Li2HfP2 in P-3m1, no. 164 was studied in r2SCAN, where its density equals 5.037 g/cm³, its mean distance to the nearest neighbour equals 2.476 Å, its lattice constant a equals 3.836 Å, its lattice constant c equals 6.578 Å and its mean distance from the Li site to its 4 nearest neighbours equals 2.480 Å.

Within r2SCAN, Sc6Sn2SiTe3 in C2/m, no. 12 is found to have a density of 5.095 g/cm³, a mean distance to the nearest neighbour of 2.828 Å, a lattice constant a of 7.126 Å, a lattice constant b of 12.33 Å, a lattice constant c of 7.213 Å and a β of the conventional cell of 109.2 °.

Within r2SCAN, Mo2AlNi in Cmmm, no. 65 is found to have a density of 8.207 g/cm³, a mean distance to the nearest neighbour of 2.548 Å, a lattice constant a of 5.096 Å, a lattice constant b of 8.316 Å, a lattice constant c of 2.650 Å and a mean distance from the Al site to its 12 nearest neighbours of 2.717 Å.

As measured, BaThF6 (phase not stated) has a density of 6.7 g/cm³. BaThF6 in Fm-3m was studied in r2SCAN, where its density equals 3.547 g/cm³, its mean distance to the nearest neighbour equals 2.283 Å, its lattice constant a equals 9.673 Å and its mean distance from the Ba site to its 6 nearest neighbours equals 2.598 Å.

CuAu2AsTe4 in I-42m was studied in r2SCAN (remark: doubtful: two programs disagree under PBEsol), where its density equals 7.386 g/cm³.

Within r2SCAN, Ta3Nb2Rh in P4/mmm is found to have a density of 13.34 g/cm³, a mean distance to the nearest neighbour of 2.810 Å, a lattice constant a of 3.262 Å, a lattice constant c of 9.725 Å and a mean distance from the Rh site to its 14 nearest neighbours of 2.982 Å.

Ti4W in I4/m, no. 87 was studied in r2SCAN, where its density equals 7.367 g/cm³, its mean distance to the nearest neighbour equals 2.677 Å, its lattice constant a equals 7.234 Å, its lattice constant c equals 3.233 Å and its mean distance from the W site to its 8 nearest neighbours equals 2.677 Å.

Within r2SCAN+D3(BJ), CuAgS2C2O6F6 in R3 is found to have a density of 3.268 g/cm³, a mean distance to the nearest neighbour of 1.503 Å, a lattice constant a of 5.054 Å, a mean distance from Ag to its 6 nearest neighbours of 2.482 Å and a mean distance from Cu to its 6 nearest neighbours of 2.257 Å.